Calculated properties

## orthorhombic Co<sub>4</sub>RhFe in Amm2, no. 38
MACE-MPA-0 (machine-learned potential) results
minimum optical phonon frequency ω<sub>min</sub> at the Γ point (imaginary modes negative): 129.3 1/cm

## NiZrGe half-Heusler
PBEsol results
CBM effective mass: 0.64 m₀